DFT results

1. LuCoSi (P-62m): r²SCAN formation energy per atom -0.63 eV atom⁻¹
2. ZnTe<sub>2</sub>O<sub>5</sub> (Pbcn): r²SCAN magnetic moment per atom 0.00 μB/atom
3. KTlPb (P6<sub>3</sub>/mmc): HSE mean atomic volume 41.4 Å3/atom
4. Li<sub>2</sub>Lu<sub>2</sub>ON<sub>2</sub> (R-3m): r²SCAN mean atomic volume 11.4 Å3/atom